Calculated properties

PBEsol run on La2AgCuSi2 (P-6m2), +1.6% uniaxial strain along [0001] finished: cell parameter a = 4.228 Å, c = 8.536 Å, volumetric mass density = 6.352 g/cm³, mean nearest-neighbour (NN) spacing = 2.690 Å, shortest Si nearest-neighbour distance = 2.441 Å, maximum distance from Si to its first-shell neighbors = 2.441 Å
PBE run on HfTi3Si4 (P2_1/m, #11), +1.5% biaxial strain in the (001) plane finished: cell parameter a = 6.748 Å, cell parameter along the b axis = 3.739 Å, c = 10.09 Å, volumetric mass density = 5.666 g/cm³, mean nearest-neighbour (NN) spacing = 2.524 Å, shortest Si nearest-neighbour distance = 2.401 Å